First-principles data

compound  symmetry  case  experiment  theory  remark  result
tetragonal Y2NF3  No. 132  -  -  r²SCAN  -  volume 14 Å3/atom
Cd7Cr22S40  C2  -  -  r²SCAN  -  modulus of rigidity 35 GPa; Young modulus 92 GPa
triclinic ScLaSr3N4  No. 2  -  -  r²SCAN  -  volume 19 Å3/atom
rhombohedral FeLuO3  No. 161  -  FeLuO3 (orthoferrite, Pnma): saturation moment per atom 0.0108 μB (in a saturating field, weak ferromagnetic moment of canted antiferromagnet)  r2SCAN+U  -  magnetization M 0.0 μ_B/atom
orthorhombic Fe2VB4  No. 71  (010) facet  -  r²SCAN  -  E_surf 2.4 J m-2
Cr(NH3)4ICl2  C2/m  -  -  r2SCAN+rVV10  -  highest magnetic moment on any atom 2.52 Bohr magnetons; net magnetization 0.00 T; energy gain of the FM state over the most stable alternative spin configuration -1 meV per magnetic atom
trigonal WInO  No. 147  -  -  r2SCAN+rVV10  -  ρ 10.50 g/cm³; energy above the convex hull of competing phases 65 meV per atom; cohesion energy 5.64 eV atom⁻¹; density of states at the Fermi level 0.27 per eV per atom
orthorhombic ordered Sr0.5Ca0.5AuAs  No. 58  pair: Ca Sr  -  PET-MAD, in a cluster expansion on structures that the potential relaxed and DFT didn't  not scaled to DFT  antisite fraction at 1000 K (MLIP cluster expansion scaled to DFT) 50 %; ordering energy from an MLIP-based cluster expansion, scaled to DFT -1 meV per atom
tetragonal RuAlO4  No. 109  -  -  r²SCAN  -  energy gain ΔE of the spin-spiral (SS) state vs. the lowest collinear state 0.0 meV per magnetic atom; spin-spiral rotation angle per unit length 0 ° per nm; angle away from parallel or antiparallel alignment for the spiral's nearest rotating spins 0.00 deg; portion of the energy cost of twisting the magnetic order offset by frustrated couplings 65 %
monoclinic Pt3CaP2F2  No. 12  -  -  r²SCAN  -  ρ 9.66 g/cm³; energy above the convex hull of competing phases 92 meV per atom; cohesion energy 5.30 eV atom⁻¹; density of states at the Fermi level 0.22 per eV per atom
hexagonal BeFe3Sc3Si2  No. 189  -  -  r²SCAN  -  ρ 4.46 g/cm³; cohesion energy 4.79 eV atom⁻¹; density of states at the Fermi level 0.399 per eV per atom
Be4Si2BPN8  P1  -  -  r²SCAN  -  bulk modulus K 248 GPa